* ordered MoS₁.₅Se₀.₅, 2D sheet, both in-plane lattice constants changed by +2%: SCAN calculated bandgap energy 1.3 eV
* cubic spinel Ge₃N₄: PBE0@PBE calculated bandgap energy 3.8 eV